Simulation summary

## trigonal Sr<sub>6</sub>NiPt (P312)
HSE06 results
G<sub>VRH</sub>: 11.65 GPa
modulus of elasticity (Hill average): 29.02 GPa
highest Gamma-point phonon wavenumber of the calculated cell: 132.1 cm⁻¹
ΔH<sub>mix</sub> relative to Sr<sub>3</sub>Pt (P6322) and Sr<sub>3</sub>Ni (P6322): 0.343 meV per atom
Poisson's ratio (Voigt–Reuss–Hill average): 0.245
polycrystalline longitudinal sound velocity: 3.000 km/s

## triclinic ordered Sr<sub>2</sub>Si<sub>0.25</sub>Ge<sub>0.75</sub>O<sub>4</sub> (P1)
SevenNet-0+D3(BJ) (machine-learned potential) results
G<sub>VRH</sub>: 40.80 GPa
modulus of elasticity (Hill average): 105.2 GPa
highest Gamma-point phonon wavenumber of the calculated cell: 898.4 cm⁻¹
ΔH<sub>mix</sub> relative to Sr<sub>2</sub>SiO<sub>4</sub> (P21/c) and Sr<sub>2</sub>GeO<sub>4</sub> (P21/c): 2.971 meV per atom
Poisson's ratio (Voigt–Reuss–Hill average): 0.289
polycrystalline longitudinal sound velocity: 5.347 km/s

## hexagonal Zr<sub>2</sub>MoB<sub>6</sub> (P6/mmm)
SevenNet-0 (machine-learned potential) results
G<sub>VRH</sub>: 97.65 GPa
modulus of elasticity (Hill average): 259.3 GPa
C<sub>11</sub>: 419.6 GPa
C<sub>12</sub>: 194.5 GPa
C<sub>13</sub>: 188.2 GPa
C<sub>33</sub>: 308.1 GPa

## tetragonal ordered Na<sub>0.5</sub>Li<sub>2.5</sub>TeF (I4/mmm)
PET-MAD-S 1.6 (machine-learned potential) results
G<sub>VRH</sub>: 31.64 GPa
modulus of elasticity (Hill average): 75.23 GPa
highest Gamma-point phonon wavenumber of the calculated cell: 428.9 cm⁻¹
ΔH<sub>mix</sub> relative to Na<sub>3</sub>TeF (Pm-3m) and Li<sub>3</sub>TeF (Pm-3m): 20.50 meV per atom
Poisson's ratio (Voigt–Reuss–Hill average): 0.189
polycrystalline longitudinal sound velocity: 4.728 km/s

## monoclinic Sc<sub>4</sub>CoSb (C2/c)
PBEsol results
G<sub>VRH</sub>: 24.09 GPa
modulus of elasticity (Hill average): 64.39 GPa
Poisson's ratio (Voigt–Reuss–Hill average): 0.336
polycrystalline longitudinal sound velocity: 4.530 km/s
polycrystalline shear wave velocity: 2.249 km/s
θ<sub>D</sub>^el: 272.6 K

## monoclinic Sc<sub>3</sub>BiSbTe (C2)
MACE-MPA-0 (machine-learned potential) results
G<sub>VRH</sub>: 37.62 GPa
modulus of elasticity (Hill average): 93.55 GPa
highest Gamma-point phonon wavenumber of the calculated cell: 197.1 cm⁻¹
ΔH<sub>mix</sub> relative to Sc<sub>3</sub>Sb<sub>2</sub>Te (C2/c) and Sc<sub>3</sub>Bi<sub>2</sub>Te (C2/c): 1.615 meV per atom
Poisson's ratio (Voigt–Reuss–Hill average): 0.243
polycrystalline longitudinal sound velocity: 4.207 km/s

## monoclinic V<sub>9</sub>Ir (C2/m)
MACE-MPA-0 (machine-learned potential) results
G<sub>VRH</sub>: 60.22 GPa
modulus of elasticity (Hill average): 164.7 GPa
Poisson's ratio (Voigt–Reuss–Hill average): 0.368
polycrystalline longitudinal sound velocity: 5.993 km/s
polycrystalline shear wave velocity: 2.740 km/s
θ<sub>D</sub>^el: 386.4 K

## monoclinic Ca<sub>3</sub>Ga<sub>4</sub>Si<sub>2</sub> (C2/m)
PET-MAD-S 1.6 (machine-learned potential) results
G<sub>VRH</sub>: 43.60 GPa
modulus of elasticity (Hill average): 105.0 GPa
Poisson's ratio (Voigt–Reuss–Hill average): 0.204
polycrystalline longitudinal sound velocity: 5.515 km/s
polycrystalline shear wave velocity: 3.365 km/s
θ<sub>D</sub>^el: 396.0 K

## orthorhombic Mg<sub>3</sub>Y<sub>2</sub>Au<sub>2</sub> (Cmmm)
PET-OMat-S (machine-learned potential) results
G<sub>VRH</sub>: 14.58 GPa
modulus of elasticity (Hill average): 39.91 GPa
highest Gamma-point phonon wavenumber of the calculated cell: 254.0 cm⁻¹
Poisson's ratio (Voigt–Reuss–Hill average): 0.369
polycrystalline longitudinal sound velocity: 3.341 km/s
polycrystalline shear wave velocity: 1.524 km/s

## rhombohedral Ag<sub>2</sub>Cu<sub>5</sub> (R-3m)
MACE-MPA-0 (machine-learned potential) results
G<sub>VRH</sub>: 37.04 GPa
modulus of elasticity (Hill average): 100.2 GPa
C<sub>11</sub>: 183.8 GPa
C<sub>12</sub>: 92.74 GPa
C<sub>13</sub>: 71.55 GPa
C<sub>33</sub>: 180.3 GPa

## Cs2MgBr3Cl (Immm)
r²SCAN results
G<sub>VRH</sub>: 7.67 GPa
modulus of elasticity (Hill average): 20.22 GPa
ΔH<sub>mix</sub> relative to Cs<sub>2</sub>MgCl<sub>4</sub> (I4/mmm) and Cs<sub>2</sub>MgBr<sub>4</sub> (I4/mmm): -4.728 meV per atom
Poisson's ratio (Voigt–Reuss–Hill average): 0.318
polycrystalline longitudinal sound velocity: 2.752 km/s
polycrystalline shear wave velocity: 1.423 km/s

## BaCaSr2Zn2Bi4 (Cm)
PET-OMat-S+D3(BJ) (machine-learned potential) results
G<sub>VRH</sub>: 15.61 GPa
modulus of elasticity (Hill average): 40.03 GPa
highest Gamma-point phonon wavenumber of the calculated cell: 165.5 cm⁻¹
ΔH<sub>mix</sub> relative to BaSrZnBi<sub>2</sub> (Cmc21) and CaSrZnBi<sub>2</sub> (Cmc21): 0.897 meV per atom
Poisson's ratio (Voigt–Reuss–Hill average): 0.282
polycrystalline longitudinal sound velocity: 2.775 km/s

## orthorhombic La<sub>3</sub>Mn<sub>4</sub>Sn<sub>4</sub> (Immm)
PET-OMat-S (machine-learned potential) results
remark: not the ground state
G<sub>VRH</sub>: 32.33 GPa
modulus of elasticity (Hill average): 81.47 GPa
Poisson's ratio (Voigt–Reuss–Hill average): 0.260
polycrystalline longitudinal sound velocity: 3.807 km/s
polycrystalline shear wave velocity: 2.167 km/s
θ<sub>D</sub>^el: 247.4 K

## orthorhombic PbTi<sub>2</sub>SnO<sub>6</sub> (Amm2)
PBEsol results
G<sub>VRH</sub>: 39.74 GPa
modulus of elasticity (Hill average): 100.4 GPa
Poisson's ratio (Voigt–Reuss–Hill average): 0.264
polycrystalline longitudinal sound velocity: 4.328 km/s
polycrystalline shear wave velocity: 2.452 km/s
θ<sub>D</sub>^el: 345.2 K

## tetragonal TiNb<sub>2</sub>Cu<sub>12</sub> (I4/m)
PET-OMat-S (machine-learned potential) results
G<sub>VRH</sub>: 27.00 GPa
modulus of elasticity (Hill average): 76.21 GPa
C<sub>11</sub>: 182.4 GPa
C<sub>12</sub>: 124.4 GPa
C<sub>13</sub>: 126.3 GPa
C<sub>33</sub>: 172.4 GPa

## monoclinic Mn<sub>2</sub>CoNi (C2/m)
MEAM (force field) results
G<sub>VRH</sub>: 58.55 GPa
modulus of elasticity (Hill average): 157.1 GPa
highest Gamma-point phonon wavenumber of the calculated cell: 264.8 cm⁻¹
ΔH<sub>mix</sub> relative to MnCo (Pmma) and MnNi (Pmma): 0.500 meV per atom
Poisson's ratio (Voigt–Reuss–Hill average): 0.342
polycrystalline longitudinal sound velocity: 5.465 km/s

## monoclinic W<sub>2</sub>Sb<sub>3</sub> (C2/m)
PET-MAD-S 1.6 (machine-learned potential) results
G<sub>VRH</sub>: 57.97 GPa
modulus of elasticity (Hill average): 145.8 GPa
highest Gamma-point phonon wavenumber of the calculated cell: 247.6 cm⁻¹
Poisson's ratio (Voigt–Reuss–Hill average): 0.257
polycrystalline longitudinal sound velocity: 3.952 km/s
polycrystalline shear wave velocity: 2.260 km/s

## tetragonal TaPd<sub>8</sub> (I4/mmm)
PET-MAD-S 1.6 (machine-learned potential) results
G<sub>VRH</sub>: 61.35 GPa
modulus of elasticity (Hill average): 164.1 GPa
C<sub>11</sub>: 271.0 GPa
C<sub>12</sub>: 89.62 GPa
C<sub>13</sub>: 142.1 GPa
C<sub>33</sub>: 223.0 GPa

## triclinic Ta<sub>8</sub>Nb<sub>5</sub> (P-1)
MACE-MPA-0 (machine-learned potential) results
G<sub>VRH</sub>: 27.22 GPa
modulus of elasticity (Hill average): 77.81 GPa
Poisson's ratio (Voigt–Reuss–Hill average): 0.429
polycrystalline longitudinal sound velocity: 4.056 km/s
polycrystalline shear wave velocity: 1.428 km/s
θ<sub>D</sub>^el: 183.4 K

## trigonal Fe<sub>7</sub>Ni<sub>2</sub> (P-3m1)
PET-OMat-S (machine-learned potential) results
G<sub>VRH</sub>: 65.33 GPa
modulus of elasticity (Hill average): 172.3 GPa
C<sub>11</sub>: 279.3 GPa
C<sub>12</sub>: 114.1 GPa
C<sub>13</sub>: 85.55 GPa
C<sub>33</sub>: 297.9 GPa

## In2ScAg2Pd (I4/mmm)
MACE-MPA-0 (machine-learned potential) results
remark: doubtful: it relaxed to a cell whose proportions differ from the given one's by over 8%
G<sub>VRH</sub>: 18.64 GPa
modulus of elasticity (Hill average): 51.10 GPa
highest Gamma-point phonon wavenumber of the calculated cell: 204.8 cm⁻¹
ΔH<sub>mix</sub> relative to In<sub>2</sub>ScPd<sub>3</sub> (P4/mmm) and In<sub>2</sub>ScAg<sub>3</sub> (P4/mmm): -6.479 meV per atom
Poisson's ratio (Voigt–Reuss–Hill average): 0.371
polycrystalline longitudinal sound velocity: 3.288 km/s

## monoclinic PtCo<sub>2</sub>CuRuAl<sub>5</sub> (Cm)
PET-OMat-S (machine-learned potential) results
G<sub>VRH</sub>: 68.56 GPa
modulus of elasticity (Hill average): 178.4 GPa
highest Gamma-point phonon wavenumber of the calculated cell: 384.8 cm⁻¹
ΔH<sub>mix</sub> relative to PtCo<sub>2</sub>Cu<sub>2</sub>Al<sub>5</sub> (C2/m) and PtCo<sub>2</sub>Ru<sub>2</sub>Al<sub>5</sub> (C2/m): -2.792 meV per atom
Poisson's ratio (Voigt–Reuss–Hill average): 0.301
polycrystalline longitudinal sound velocity: 5.793 km/s

## monoclinic Ga<sub>6</sub>NP<sub>3</sub>As<sub>2</sub> (Pm)
PET-MAD-S 1.6 (machine-learned potential) results
G<sub>VRH</sub>: 50.15 GPa
modulus of elasticity (Hill average): 124.8 GPa
Poisson's ratio (Voigt–Reuss–Hill average): 0.244
theoretical Vickers hardness (H<sub>v</sub>, empirical model): 7.573 GPa
polycrystalline longitudinal sound velocity: 5.540 km/s
polycrystalline shear wave velocity: 3.223 km/s

## monoclinic Be<sub>2</sub>Cd<sub>2</sub>SnPb<sub>3</sub>As<sub>8</sub> (C2)
PET-OMAD-S (machine-learned potential) results
G<sub>VRH</sub>: 22.60 GPa
modulus of elasticity (Hill average): 59.39 GPa
highest Gamma-point phonon wavenumber of the calculated cell: 501.8 cm⁻¹
ΔH<sub>mix</sub> relative to BeCdSn<sub>2</sub>As<sub>4</sub> (I-4) and BeCdPb<sub>2</sub>As<sub>4</sub> (I-4): -2.233 meV per atom
Poisson's ratio (Voigt–Reuss–Hill average): 0.314
polycrystalline longitudinal sound velocity: 3.608 km/s

## monoclinic ordered B<sub>2</sub>CSe<sub>0.25</sub>S<sub>0.75</sub> (C2)
MACE-MPA-0 (machine-learned potential) results
G<sub>VRH</sub>: 123.2 GPa
modulus of elasticity (Hill average): 306.4 GPa
highest Gamma-point phonon wavenumber of the calculated cell: 777.5 cm⁻¹
ΔH<sub>mix</sub> relative to B<sub>2</sub>CS (I-42d) and B<sub>2</sub>CSe (I-42d): 6.706 meV per atom
Poisson's ratio (Voigt–Reuss–Hill average): 0.244
polycrystalline longitudinal sound velocity: 10.37 km/s

## tetragonal Ni<sub>9</sub>Si<sub>2</sub>Sb (P4/mmm)
PET-OMat-S (machine-learned potential) results
G<sub>VRH</sub>: 87.82 GPa
modulus of elasticity (Hill average): 229.2 GPa
C<sub>11</sub>: 288.7 GPa
C<sub>12</sub>: 149.6 GPa
C<sub>13</sub>: 151.6 GPa
C<sub>33</sub>: 282.3 GPa

## Al5Ga3P4As4 (P1)
PET-OMat-S (machine-learned potential) results
G<sub>VRH</sub>: 22.66 GPa
modulus of elasticity (Hill average): 62.08 GPa
highest Gamma-point phonon wavenumber of the calculated cell: 333.8 cm⁻¹
ΔH<sub>mix</sub> relative to Al<sub>2</sub>PAs (C2/m) and Ga<sub>2</sub>PAs (C2/m): 12.20 meV per atom
Poisson's ratio (Voigt–Reuss–Hill average): 0.370
polycrystalline longitudinal sound velocity: 4.957 km/s

## triclinic ordered Sn<sub>0.25</sub>Ge<sub>0.5</sub>Si<sub>0.25</sub>Te<sub>0.5</sub>S<sub>1.5</sub> (P1)
MACE-MPA-0+D3(BJ) (machine-learned potential) results
G<sub>VRH</sub>: 14.65 GPa
modulus of elasticity (Hill average): 37.71 GPa
highest Gamma-point phonon wavenumber of the calculated cell: 469.8 cm⁻¹
ΔH<sub>mix</sub> relative to SnGe<sub>2</sub>SiTe<sub>8</sub> (P-4) and SnGe<sub>2</sub>SiS<sub>8</sub> (P-4): 16.00 meV per atom
Poisson's ratio (Voigt–Reuss–Hill average): 0.287
polycrystalline longitudinal sound velocity: 3.558 km/s

## trigonal IrCu<sub>2</sub> (P-3m1)
PET-OMat-S (machine-learned potential) results
G<sub>VRH</sub>: 82.96 GPa
modulus of elasticity (Hill average): 219.0 GPa
C<sub>11</sub>: 371.0 GPa
C<sub>12</sub>: 158.9 GPa
C<sub>13</sub>: 114.5 GPa
C<sub>33</sub>: 317.9 GPa

## monoclinic ordered Ba<sub>0.5</sub>Sr<sub>1.5</sub>Cu (C2/m)
PET-OMat-S (machine-learned potential) results
G<sub>VRH</sub>: 9.67 GPa
modulus of elasticity (Hill average): 23.90 GPa
Poisson's ratio (Voigt–Reuss–Hill average): 0.235
polycrystalline longitudinal sound velocity: 2.739 km/s
polycrystalline shear wave velocity: 1.611 km/s
θ<sub>D</sub>^el: 156.5 K

## Ag2CuSe4Sn (I-42m)
SevenNet-l3i5 (machine-learned potential) results
G<sub>VRH</sub>: 10.64 GPa
modulus of elasticity (Hill average): 29.77 GPa
C<sub>11</sub>: 53.44 GPa
C<sub>12</sub>: 44.97 GPa
C<sub>13</sub>: 45.00 GPa
C<sub>33</sub>: 64.37 GPa

## Mg3Zn2 (Immm)
PET-OMat-S (machine-learned potential) results
G<sub>VRH</sub>: 22.27 GPa
modulus of elasticity (Hill average): 57.46 GPa
Poisson's ratio (Voigt–Reuss–Hill average): 0.290
polycrystalline longitudinal sound velocity: 4.675 km/s
polycrystalline shear wave velocity: 2.541 km/s
θ<sub>D</sub>^el: 312.9 K